Computed values

At the r2SCAN level, ZrNF (P21/c) shows a density of 5.43 g/cm³, an energy above competing phases of -100 meV/atom and a cohesive energy of 6.61 eV/atom.
At the r2SCAN level, PbMgSnO3 (Pnma, #62) (spin polarisation off) shows a density of 6.25 g/cm³ and a cohesive energy of 4.48 eV/atom.
According to r2SCAN, CsCl-type LiAu (Pm-3m, #221) has a density of 11.44 g/cm³, an energy above competing phases of -32 meV/atom, a cohesive energy of 3.03 eV/atom and a states at Fermi level of 0.22 per eV per atom.
According to r2SCAN, La2In3Sn3 (Pmmm, #47) has a density of 7.42 g/cm³, an energy above competing phases of 0 meV/atom, a cohesive energy of 3.70 eV/atom and a states at Fermi level of 0.49 per eV per atom.